Task: estimate the r2SCAN result for the (31-1) surface of CoMn3N4 (space group C2/m).
Answer: surface energy γ 0.98 J/m2

Task: estimate the r2SCAN result for the (1 0 0) Cu5S2Cl3 surface (space group No. 8).
Answer: surface energy γ 0.15 J/m2

Task: estimate the r2SCAN result for the (11-22) ZrTi2 surface (space group No. 191).
Answer: surface energy γ 1.91 J/m2

Task: estimate the r2SCAN result for the (1 1 0) Ca2Si5N8 surface (space group No. 9).
Answer: surface energy γ 1.86 J/m2

Q: What does r2SCAN give for the (0 1 0) ordered Cd0.5Zn0.5O surface (space group No. 33)?
A: The surface energy γ is 1.03 J/m2.

Task: estimate the r2SCAN result for the (1 0 0) WO3 surface (space group No. 14) (remark: may be polar).
Answer: surface energy γ 2.27 J/m2

Task: estimate the r2SCAN result for the (101) surface of HfSnGeO6 (space group P42nm).
Answer: surface energy γ 1.24 J/m2

Task: estimate the r2SCAN result for the (21-30) Rh3Sn2Bi surface (space group No. 189).
Answer: surface energy γ 1.37 J/m2

Q: What does r2SCAN+rVV10 give for the (0 0 1) Si3As4 surface (space group No. 121)?
A: The surface energy γ is 0.76 J/m2.

Task: estimate the r2SCAN result for the (0001) Ni3BeSi4 surface (space group No. 166) (no spin).
Answer: surface energy γ 1.60 J/m2

Q: What does PBEsol give for the (001) surface of LiAl3Si6 (space group Pmma)?
A: The surface energy γ is 0.88 J/m2.

Q: What does r2SCAN give for the (0 1 1) FeCoSi2 surface (space group No. 4)?
A: The surface energy γ is 2.23 J/m2.